DFT results

crystal	symmetry	functional	result
ScAl2B28	P1	r2SCAN	electron density of states mass 1.5 m_e; effective density of conduction states at 300 K 4.4e+19 per cm³; distance to the next conduction band 0.25 eV; hole mass 2.1 m_e; hole density of states mass 4.5 m_e; effective density of valence states at 300 K 2.4e+20 per cm³
Na₂BaThTe₄	#10	r2SCAN+rVV10	electron density of states mass 0.85 m_e; effective density of conduction states at 300 K 2e+19 per cm³; distance to the next conduction band 0.77 eV; hole mass 1.2 m_e; hole density of states mass 3.8 m_e; effective density of valence states at 300 K 1.9e+20 per cm³
BaGa₂As₂O₇	#155	r2SCAN	electron density of states mass 5.6 m_e; effective density of conduction states at 300 K 3.3e+20 per cm³; distance to the next conduction band 0.65 eV; hole mass 4.7 m_e; hole density of states mass 6.4 m_e; effective density of valence states at 300 K 4e+20 per cm³
YbReSi2O7	C2	r2SCAN	electron density of states mass 11 m_e; effective density of conduction states at 300 K 9.5e+20 per cm³; distance to the next conduction band of its spin 0.47 eV; hole density of states mass 25 m_e; effective density of valence states at 300 K 3.1e+21 per cm³; distance to the next valence band of its spin 0.13 eV
Na₂SrV₂O₇	#155	r2SCAN	electron density of states mass 14 m_e; effective density of conduction states at 300 K 1.4e+21 per cm³; distance to the next conduction band 0.00 eV; hole mass 5.6 m_e; hole density of states mass 13 m_e; effective density of valence states at 300 K 1.2e+21 per cm³
Cs2NaTlI4	P2/m	r2SCAN+rVV10	electron density of states mass 0.66 m_e; effective density of conduction states at 300 K 1.4e+19 per cm³; distance to the next conduction band 0.59 eV; hole mass 1.7 m_e; hole density of states mass 2.7 m_e; effective density of valence states at 300 K 1.1e+20 per cm³
ordered Mg₀.₅Zn₀.₅O	#156	r2SCAN	electron density of states mass 0.29 m_e; effective density of conduction states at 300 K 3.9e+18 per cm³; hole mass 1.9 m_e; hole density of states mass 4.7 m_e; effective density of valence states at 300 K 2.5e+20 per cm³; distance to the next valence band 0.00 eV
Mg₅PaN₅	#12	r2SCAN	electron density of states mass 0.25 m_e; effective density of conduction states at 300 K 3.1e+18 per cm³; distance to the next conduction band 2.60 eV; hole mass 0.87 m_e; hole density of states mass 4.1 m_e; effective density of valence states at 300 K 2.1e+20 per cm³
AcSnSbO₆	#163	r2SCAN	electron density of states mass 0.39 m_e; effective density of conduction states at 300 K 6e+18 per cm³; distance to the next conduction band 1.09 eV; hole mass 3.0 m_e; hole density of states mass 10 m_e; effective density of valence states at 300 K 7.9e+20 per cm³
dicalcium stannate	#64	r2SCAN	electron density of states mass 0.44 m_e; effective density of conduction states at 300 K 7.3e+18 per cm³; distance to the next conduction band 2.13 eV; hole mass 3.9 m_e; hole density of states mass 12 m_e; effective density of valence states at 300 K 1e+21 per cm³
Tl₂BaP₄O₁₂	#82	r2SCAN	electron density of states mass 2.4 m_e; effective density of conduction states at 300 K 9.5e+19 per cm³; distance to the next conduction band 0.72 eV; hole mass 2.0 m_e; hole density of states mass 1.9 m_e; effective density of valence states at 300 K 6.4e+19 per cm³
CaHBr	P4/nmm	r2SCAN+rVV10	electron density of states mass 0.89 m_e; effective density of conduction states at 300 K 2.1e+19 per cm³; distance to the next conduction band 0.60 eV; hole mass 1.1 m_e; hole density of states mass 1.5 m_e; effective density of valence states at 300 K 4.4e+19 per cm³
silver aluminum ditelluride	#31	r2SCAN+rVV10	electron density of states mass 0.16 m_e; effective density of conduction states at 300 K 1.6e+18 per cm³; distance to the next conduction band 0.05 eV; hole mass 0.46 m_e; hole density of states mass 0.70 m_e; effective density of valence states at 300 K 1.5e+19 per cm³
Cs₃PbCd₂Cl₉	#164	r2SCAN+rVV10	electron density of states mass 0.33 m_e; effective density of conduction states at 300 K 4.7e+18 per cm³; distance to the next conduction band 1.70 eV; hole mass 0.76 m_e; hole density of states mass 1.2 m_e; effective density of valence states at 300 K 3.2e+19 per cm³
Li₂NiSnO₄	#119	r2SCAN+U	electron density of states mass 0.43 m_e; effective density of conduction states at 300 K 7.1e+18 per cm³; distance to the next conduction band of its spin 1.53 eV; hole mass 1.5 m_e; hole density of states mass 3.5 m_e; effective density of valence states at 300 K 1.6e+20 per cm³
Cs₃MgF₅	#140	r2SCAN	electron density of states mass 0.48 m_e; effective density of conduction states at 300 K 8.5e+18 per cm³; distance to the next conduction band 1.32 eV; hole mass 2.9 m_e; hole density of states mass 16 m_e; effective density of valence states at 300 K 1.6e+21 per cm³
Pb2SiSe4	P21/c	r2SCAN+rVV10	electron density of states mass 1.0 m_e; effective density of conduction states at 300 K 2.6e+19 per cm³; distance to the next conduction band 0.01 eV; hole mass 1.0 m_e; hole density of states mass 2.5 m_e; effective density of valence states at 300 K 1e+20 per cm³
K₃UV₂Se₆	#12	r2SCAN+rVV10	electron density of states mass 8.9 m_e; effective density of conduction states at 300 K 6.7e+20 per cm³; distance to the next conduction band of its spin 0.00 eV; distance to the conduction bottom of the other spin 0.75 eV; hole mass 4.5 m_e; hole density of states mass 5.5 m_e
C₁₉H₃₈O₇	#1	r2SCAN+rVV10	electron density of states mass 2.1 m_e; effective density of conduction states at 300 K 7.7e+19 per cm³; distance to the next conduction band 0.76 eV; hole mass 8.8 m_e; hole density of states mass 6.6 m_e; effective density of valence states at 300 K 4.2e+20 per cm³
calcium tellurate	#14	r2SCAN	electron density of states mass 0.51 m_e; effective density of conduction states at 300 K 9.2e+18 per cm³; distance to the next conduction band 2.69 eV; hole mass 1.8 m_e; hole density of states mass 2.2 m_e; effective density of valence states at 300 K 8.2e+19 per cm³
Ba3U2P2O5	I4/mmm	r2SCAN	electron density of states mass 3.7 m_e; effective density of conduction states at 300 K 1.8e+20 per cm³; distance to the next conduction band of its spin 0.00 eV; hole mass 0.70 m_e; hole density of states mass 2.7 m_e; effective density of valence states at 300 K 1.1e+20 per cm³
TlCu₂ICl₂	#11	r2SCAN+rVV10	electron density of states mass 0.46 m_e; effective density of conduction states at 300 K 7.9e+18 per cm³; distance to the next conduction band 0.90 eV; hole mass 3.8 m_e; hole density of states mass 5.7 m_e; effective density of valence states at 300 K 3.4e+20 per cm³
LiBaB3S6	Cc	r2SCAN	electron density of states mass 4.8 m_e; effective density of conduction states at 300 K 2.7e+20 per cm³; distance to the next conduction band 0.00 eV; hole mass 2.8 m_e; hole density of states mass 4.5 m_e; effective density of valence states at 300 K 2.4e+20 per cm³
Y₂CuS₄	#14	r2SCAN	electron density of states mass 3.3 m_e; effective density of conduction states at 300 K 1.5e+20 per cm³; distance to the next conduction band 0.00 eV; hole mass 2.5 m_e; hole density of states mass 3.8 m_e; effective density of valence states at 300 K 1.9e+20 per cm³